Simulation summary

At the r2SCAN+rVV10 level, Cs2 Cu2 Np1 Te4 (C2/m, no. 12) shows a net magnetization of 0.00 μB per atom.